DFT results

Crystal	Symmetry	System	Method	Remark	Result
RbNaCdF6	P312	-	r2SCAN meta-GGA	doubtful: a missing or small moment may come from starting with too little spin, or none	enthalpy of formation -2.03 eV atom⁻¹
In7AlP8	R3m	using the In7AlAs8 cell parameters	HSE06 hybrid DFT	-	theoretical lowest direct bandgap 0.937 eV
CrAu5	Pmmm	-	r²SCAN+rVV10	-	near-Fermi-level density of states (DOS, window half-width ≈ 0.4 eV) 0.312 states/eV per atom; largest on-site spin moment 3.926 μB
KNa2TlBrCl3	Pm	+3% (001) biaxial strain	r2SCAN meta-GGA	-	V/N 28.8 Å³/atom
Pt8NiPd	P4/m	+0.8% biaxial strain in the (001) plane	HSEsol	-	theoretical band-gap energy 0.00 eV
Ca2ScBiO6	R-3	-	MACE-MPA-0+D3(BJ) (machine-learned potential)	without LO-TO splitting	ω_max(Γ) 686 1/cm
NaBaSeF	P4/nmm	-	N12	-	static k value 12.4
MgZn4O5	I4/mmm	-	MACE-MPA-0 (machine-learned potential)	-	enthalpy of formation -1.71 eV atom⁻¹
Y3CuZn2	P-3m1	using the Y3AuZn2 cell parameters	HSE12s	-	near-Fermi-level density of states (DOS, window half-width ≈ 0.2 eV) 0.727 states/eV per atom
InGaAlAs3	Cc	-	GFN1-xTB (tight binding)	-	lowest Γ-point phonon frequency excluding acoustic modes (imaginary reported as negative) 20.21 1/cm
MgZnO2	P-6m2	at 8 gigapascals	rigid-ion Morse (force field)	-	V/N 10.5 Å³/atom
Au3AgZn2	P4/mmm	-	MACE-MPA-0 (machine-learned potential)	-	K0 106 GPa